DFT results

Within PBEsol+DMFT, FeNi₅As in P4/mmm, tetragonal is found to have a largest long-lived d-shell local moment in the paramagnetic state of 2.693 Bohr magnetons and an instantaneous d-shell moment (maximum over sites) of 2.864 Bohr magnetons. Within PBEsol+DMFT, CaCoPtSi₂ in I4̄m2, tetragonal is found to have a largest long-lived d-shell local moment in the paramagnetic state of 0.413 Bohr magnetons, an instantaneous d-shell moment (maximum over sites) of 1.408 Bohr magnetons and a quasi-particle mass in units of the bare band mass of 1.537.